{"compound": "γ-InSe (R3m) with 2 at.% of the In sublattice occupied by Cd (3.4×10^20 cm^-3)", "system": "bulk layered crystal, periodic array of neutral dopants, site beside 3 Se and 1 In (in its layer's upper half, along z), at the undoped r2SCAN+rVV10 lattice, site symmetry 3m", "method": "r²SCAN+rVV10", "remark": "not checked against measurements; another form is close in energy, and other methods may prefer it", "mean radius R1 of the first coordination shell of Cd [angstrom]": 2.689, "shortest Cd nearest-neighbor distance [angstrom]": 2.670, "longest bond distance from Cd to its first coordination shell [angstrom]": 2.748, "distance of Cd from the ideal lattice position [angstrom]": 0.08, "mean nearest-neighbour distance at the substitution site in the pristine host [angstrom]": 2.680, "average linear lattice strain if the cell were allowed to relax [%]": -0.119}